DFT results

Task: estimate the PBEsol on HSE06 geometries result for the point defect Cr_i in zinc-blende SiGe (an ordered alloy, charge +1, spin 5/2, about Td symmetry, nucleus: Ge with 4 Si at 2.39 to 2.40 Å, 4.9 Å from the atom with the most spin, mean of 4 alike).
Answer: Voronoi spin population of the atom 0.017 electrons

Q: What does HSE06 hybrid DFT give for an H at an O vacancy site in amorphous Sn Zn oxide with Sn and Zn in the atomic ratio 1:1 (remark: a learned potential made the glass; not checked against measurements; in r2SCAN it would probably ionise first at some sites)?
A: The standard deviation among sites of the lowest single-hop barrier for hydrogen hopping from a metal to a hydroxyl, charge state +1 is 0.37 eV.

Q: What does ωB97X-D3(BJ) give for the reactant complex of the gas-phase protolysis Pt(CH3)2(cod) + CH3CH(CH3)OH → Pt(CH3CH(CH3)O)(CH3)(cod) + CH4 (singlet; cod: 1,5-cyclooctadiene)?
A: The d(H–C) for the bond formed by the reaction is 2.77 Å and the bond order (Mayer) of the H–C bond formed on going from reactants to products is 0.00.

Q: What does PBEsol on rescaled r2SCAN geometries give for an excess carbon atom in a-Ru80P20 (ensemble average over cells, no zero-point contribution) (remark: not checked against measurements; a learned potential made the glass)?
A: The E_s at the most stable site per atom (diamond reference) is 0.41 eV.

Task: estimate the r2SCAN meta-GGA result for an O atom (bonded to 3 In and 1 Ga; 3.26 Å from the defect) at interstitial H (charge +1; as a hydroxyl; nearest metals In at 2.6 Å, In at 2.6 Å, In at 2.7 Å, In at 2.7 Å and In at 2.8 Å) in amorphous indium gallium zinc oxide with an atomic ratio of In:Ga:Zn = 5:1:3 (remark: not checked against measurements; a learned potential made the glass; without the cell's charged background, about 0.2 eV higher per unit of positive charge; with the core hole its sign may differ).
Answer: O 1s XPS binding energy shift (initial-state approximation) referenced to the mean of all O sites in the defect-free film -0.34 eV and change in the atom's initial-state O 1s binding energy on introducing the defect -0.04 eV

Q: What does rev-vdW-DF2 give for an ordered monolayer of the alcohol C10H5F17O (R-OH → RO* + H*, R = 1H,1H,2H,2H-perfluorodecyl, H* on a surface anion) on bare AlN(10-10) (2.59 molecules per nm², 2 per cell) (remark: not checked against measurements)?
A: The SAM formation energy per molecule vs the unfunctionalized surface and gas-phase precursor (negative if exothermic) is -3.93 eV and the monolayer formation energy per unit area from the uncoated surface and the gas (negative if favourable) is -10.2 eV/nm².

Q: What does transition-state theory with Eckart tunneling on ωB97M-V//ωB97X-D3(BJ) give for the gas-phase oxidative-addition pathway from Ru(CH2CHCH2)2 + H2O to RuH(CH2CHCH2)2(OH) (remark: this method missed its lab check on rates; may be far slower at low pressure)?
A: The log10(k_∞/k_coll) at 100 °C is -10.0, the log10(k_∞/k_coll) at 200 °C is -8.9, the log10(k_∞/k_coll) at 300 °C is -8.2 and the log10(k_∞/k_coll) at 400 °C is -7.6.

Task: estimate the DD-PBE0 on HSE06 geometries result for a Li_i-In_Hf pair in monoclinic hafnia (space group P2_1/c, #14) (charge +1, spin 1/2, about C1 symmetry, nucleus: Hf with 7 O at 2.07 to 2.19 Å, 2.16 Å from the atom with the most spin).
Answer: Voronoi spin population of the atom -0.017 electrons

Task: estimate the rev-vdW-DF2 result for an ordered monolayer of the phosphonic acid C18H39O3P (R-PO(OH)2 → RPO3H* + ½ H2, R = octadecyl) on clean cobalt (0001) surface (areal density 3.81 nm⁻², 1-molecule supercell) (remark: not checked against measurements).
Answer: SAM formation energy per molecule vs the unfunctionalized surface and gas-phase precursor (negative if exothermic) -3.04 eV, monolayer formation energy per unit area from the uncoated surface and the gas (negative if favourable) -11.6 eV/nm² and substrate workfunction (WF) before SAM deposition 5.23 eV

Task: estimate the HSE06-D3(BJ)//r2SCAN+rVV10 result for the reaction N-HfCl3* + N2H4 → N-HfCl2(NHNH2)* + HCl (co-reactant's ligand exchange; following N-H* + HfCl4 → N-HfCl3* + HCl; the grafted Hf is bonded to one N and three NH2 of the surface) on β-Si3N4 (0001) surface with NH2 and NH densities of 6.0 and 6.0 nm⁻², respectively (1.50 nm² slab cell) (remark: r2SCAN+rVV10 missed its lab check on barriers; a higher saddle may lie on the way).
Answer: ΔE‡ (largest minimum-to-saddle-point energy rise) 1.20 eV

Q: What does rev-vdW-DF2//r2SCAN+rVV10 give for the etch step (*Ge)GeF3 + Br(g) → *Ge• + GeBrF3(g) (Br• breaking the last Ge-Ge back bond; once the site has reacted with 2 F2) on Ge(110):F with one F per top Ge (lateral cell area of 1.36 nm²) (remark: not checked against measurements; other bonds change too)?
A: The product desorption energy is 0.40 eV.

Task: estimate the r2SCAN+rVV10 result for Pbcn-phase HfO2 with Y and V substituting 6.25% and 6.25% of the cations, respectively (fully relaxed, single Hf28Y2V2O64 SQS).
Answer: effective coordination of Y atoms 5.8, average first-shell bond length of Y 2.220 Å, effective coordination of Hf atoms 5.7, average first-shell bond length of Hf 2.075 Å, effective coordination of V atoms 4.7 and average first-shell bond length of V 1.835 Å

Task: estimate the r2SCAN on r2SCAN+rVV10 geometries result for an N atom (in C6H18N3Si; bonded to 2 C and Si, and to Pd of the surface; one of 2 alike) of reacted SiH(NMe2)3 (split into C6H18N3Si (on Pd) and H (on Pd)) on bare Pd(111) (coverage 0.95 per nm²) (remark: other products may be lower).
Answer: Bader atomic charge q(N) in the electronic ground state -1.41 e, net Bader charge of the core-ionized nitrogen atom, core-hole charge included -1.29 e and gain in QTAIM electron population of the adsorbate due to the core hole (exaggerates the charge transfer) 0.70

Task: estimate the r2SCAN on HSE06 geometries result for a S_C-Al_C pair in cubic diamond (carbon) (charge 0, spin 1/2, about Cs symmetry, nucleus: C with 3 C at 1.48 to 1.55 Å and 1 S at 1.71 Å, 1.71 Å from the atom with the most spin, mean of 2 alike) (remark: in a test radical the isotropic part was over 25% off the all-electron value).
Answer: ¹³C Fermi contact term a 161 MHz and b(¹³C) (where A∥ = a + 2b) 19.4 MHz

Task: estimate the r2SCAN meta-GGA result for ZrN (zirconium mononitride) (space group Fm-3m, #225) (sheared along [1-10] on (111), cell otherwise free to relax).
Answer: length of the most stretched Zr–N bond at 0% shear strain 2.293 Å, length of the most stretched Zr–N bond at 1.4% shear strain 2.304 Å, length of the most stretched Zr–N bond at 3.5% shear strain 2.321 Å, length of the most stretched Zr–N bond at 7% shear strain 2.351 Å, length of the most stretched Zr–N bond at 10.5% shear strain 2.384 Å and length of the most stretched Zr–N bond at 14% shear strain 2.420 Å

Task: estimate the LDA on r2SCAN+rVV10 geometries result for a free-standing (112) slab of tetragonal (P42/nmc) Hf0.5Zr0.5O2 with 8 cation layers (indexed using lattice parameters 3.6, 3.6 and 5.2 Å, alternating planes of hafnium and zirconium, uptake of 2 H2O per 37 Å² cell on each face) (remark: the same calculation in r2SCAN+rVV10 missed its lab check; it may have no barrier to the lower form; only metastable).
Answer: surface energy σ (mean of both faces, relative to the crystal and free H2O at 0 K) 0.1 J m⁻²